crystal & space group & case & theory & result & measured \\
\hline
tin carbide (SnC) & P3m1, No. 156 & substitutional Sb on the Sn site (site 1 of 5), 1 in 15 & PBEsol & substitution energy 1.66 eV & - \\
TiCoNiAl & P4mm & (110) surface, 4.1 Å film & r2SCAN & work function 4.58 eV & - \\
titanium dioxide(B) & - & (001) facet, 6.3 Å film & r2SCAN & mean distance to the nearest neighbour 1.859 Å; distance between the film's outermost nuclei 4.625 Å; shortest distance between two atoms 1.797 Å & - \\
gamma-gallium selenide & R3m, No. 160 & freestanding sheet, 1 layer & HSE06@PBE & electron affinity 3.33 eV & GaSe (phase not stated): electron affinity 3.35 eV \\